ordered Sn0.5Si0.5O2 in Pmn21, No. 31, (100) surface, slab thickness = 4.5 Å by PBEsol (remark: doubtful: the cell's symmetry or starting geometry may have kept it from a lower structure) -> electron affinity χ 6.80 eV
HfTiN in Cmmm, Pb substituting for Hf, 12.5% Pb by r2SCAN -> unit cell dimension a 6.938 Å, cell parameter along the b axis 7.709 Å, c 3.155 Å, ⟨d⟩ from the doped site to its 3 NNs 2.525 Å, atomic volume change ΔΩ/Ω_0 2.000 %
AgAu2Pt2Pd in Amm2, No. 38 by TPSS (remark: doubtful: it includes the strain energy of another functional's geometry) -> formation energy from the elements 0.00 eV atom⁻¹
AlCuAg in P3m1, No. 156 by PBE -> density of states within about 0.2 eV of the Fermi energy 0.297 states/eV per atom, avg. Fermi velocity v_F 9.440 10⁵ m/s